First-principles data

Calculations on orthorhombic Ba2ZnS3 (space group Pnma) with r2SCAN+rVV10 yield a K/μ of 1.71, a longitudinal wave velocity of 4.35 km/s, a transverse elastic wave velocity vt of 2.49 km/s, a mean sound speed of 2.77 km/s, a TD of 277 K and a κL,min of 0.59 W m-1 K-1.

With DFT (r2SCAN), we obtain for Sc7Pd2Te2 (space group Imm2) a mean atomic volume of 22.5 Å^3/atom.

Calculations on orthorhombic Mg5In2 (space group Cmcm) with DFT (r2SCAN) yield an In 5s orbital occupancy per atom of 1.6, a mean energy of the filled indium 5s states measured from the Fermi level of -5.73 eV, an In 5p orbital occupancy per atom of 3.4 and a mean energy of the filled indium 5p states measured from the Fermi level of -2.68 eV.

Calculations on rhombohedral Mg8Ag6In (space group R-3) with DFT (r2SCAN) yield a mean atomic volume of 20.9 Å^3/atom.

Calculations on monoclinic NaNb2PS10 (space group C2/c) with r2SCAN+rVV10 yield an electric field gradient Vzz at Na of -1.07 ×10²¹ V/m², an EFG asymmetry parameter η at the Na site of 0.62, a Na NQCC (absolute value) of 2.70 MHz, a position of the highest-frequency peak in the sodium NQR spectrum of 1.43 MHz, an electric field gradient Vzz at P of 1.99 ×10²¹ V/m² and an EFG asymmetry parameter η at the P site of 0.68.

Calculations on monoclinic AgMnSnTe3 (space group P21/m) with r2SCAN+rVV10 yield a NN Mn–Te separation of 2.73 Å, a NN Ag–Te separation of 2.76 Å and a NN Sn–Te separation of 3.08 Å.

Calculations on SrAg2In (space group P63/mmc) with DFT (r2SCAN) yield a NN Ag–In separation of 2.83 Å and a NN Sr–Ag separation of 3.21 Å.

With r2SCAN+rVV10, we obtain for orthorhombic Tl2MgTe2 (space group Ibam) a Bader volume averaged over Tl sites of 34.1 Å³, a Bader volume averaged over Mg sites of 6.9 Å³ and a Bader volume averaged over Te sites of 48.4 Å³.